HSE06 predicts that Y₃N₂F₃ (R-3m, No. 166) has a calculated minimum direct band gap of 3.59 eV and a bandgap calculated with spin–orbit coupling (SOC) of 3.05 eV.

r2SCAN+rVV10 predicts that the (10-12) surface of GaSCl (P3m1) has a γ_surf of 0.40 J m⁻².

HSE06 gives Hf₇AsO₁₆ (P1, No. 1) a bandgap calculated with spin–orbit coupling (SOC) of 3.43 eV.

r²SCAN predicts that the intermetallic RuPt (0001) surface (R-3m, No. 166) has an electron work function of 5.29 eV.

r2SCAN, against HSE06's band edges gives a H interstitial defect (Hᵢ) in Ca₃SnO (calcium tin oxide) (P6₃/mmc, No. 194) a defect formation energy of interstitial hydrogen in the +1 charge state for EF at the top of the valence band of 1.12 eV.

r²SCAN predicts that intermetallic AcNi₅ (P6/mmm, No. 191) (elements: metals) (remark: another defect is cheaper) has a lowest antisite pair formation energy of 4.88 eV.

r²SCAN gives the (001) surface of Pb2MgZn7Sn2O8 (P1) (remark: on the ZnO side of (001), O next to Zn, H to O) a r2SCAN activation energy for dissociation of adsorbed H₂O of 0.30 eV and a r2SCAN energy of H₂O fragments coadsorbed on neighboring sites of -1.17 eV.

HSE06 gives NaSrSmO3 (Imm2) (remark: 4f levels left out) a calculated energy band gap of 5.01 eV.

G₀W₀@r2SCAN predicts that PbIF (P4/nmm) (atoms: as cut, against: water) has a calculated fundamental band gap from G₀W₀ of 3.43 eV.

r²SCAN predicts that the (11-1) surface of HfSnO₄ (hafnium tin oxide) (P2/c, No. 13) has a γ_surf of 1.47 J m⁻².

r2SCAN+rVV10 gives Ni₄Cu₄Bi₃Sb (nickel copper bismuth antimonide) (Fm-3m, No. 225) a ρ of 10.46 g/cc, a cohesive energy of 3.87 eV atom⁻¹ and a total DOS at the Fermi energy of 0.593 per eV per atom.

r²SCAN predicts that SrHf₂₀Se₁₂ (strontium hafnium selenide) (P2/m, No. 10) has a bulk modulus B of 103 GPa.

r2SCAN+D4 gives LiB18N18 (C2/m) an E_exf of 30.4 meV/Å² and an exfoliation energy per unit area without the van der Waals term of 14.4 meV/Å².

r2SCAN+rVV10 predicts that InAlS₃ (indium aluminum sulfide) (Cmc2₁, No. 36) has a formation energy per atom of -1.01 eV atom⁻¹.

r²SCAN predicts that MgAl₂SnN₄ (magnesium aluminum tin nitride) (Pc, No. 7) has a calculated minimum direct band gap of 2.75 eV.

r2SCANh predicts that Ga₂₁Si₂As₂₁ (P1, No. 1) has a formation energy per atom of -0.43 eV atom⁻¹.

r2SCAN+rVV10 gives intermetallic Cs₂Li₅Bi₂ (P-3m1, No. 164) (remark: with most of the surface rearranged) a Wulff-shape surface energy Σγ_hkl A_hkl/ΣA_hkl of 0.22 J m⁻², a dominant facet family's share of the equilibrium crystal shape (ECS) area of 40 %, a flatness of the equilibrium crystal habit of 1.46, an elongation of the Wulff polyhedron of 1, an equilibrium morphology sphericity of 0.86 and an E_form (5 nm NP) of -0.441 eV atom⁻¹.

HSE06 predicts that BaHfSe₃ (barium hafnium selenide) (Pnma, No. 62) has a calculated energy band gap of 1.12 eV.

r²SCAN predicts that intermetallic CoNiZn (P-3m1, No. 164) has a ρ of 8.79 g/cc, a ΔE vs. competing phases of 149 meV atom⁻¹, a cohesive energy of 3.64 eV atom⁻¹ and a total DOS at the Fermi energy of 0.55 per eV per atom.

HSE06 gives Ca₂MgTeO₆ (R3, No. 146) an atomic volume of 12.7 Å3/atom.

r²SCAN gives intermetallic Sc₁₅Co₁₆Ni₁₇ (F-43m, No. 216) an atomic volume of 13.4 Å3/atom.

r²SCAN gives intermetallic AgAu₂ (P-3m1, No. 164) a calculated energy band gap of 0.00 eV.

r²SCAN predicts that Sc7Ge2S6 (Fm-3m) has an atomic volume of 19.8 Å3/atom.

HSE06 predicts that ordered Ge₀.₁₂₅Si₀.₈₇₅ (P6₃mc, No. 186) has a calculated minimum direct band gap of 0.93 eV, a bandgap calculated with spin–orbit coupling (SOC) of 0.90 eV, a ρ of 2.74 g/cc and a ΔE vs. competing phases of 10 meV atom⁻¹.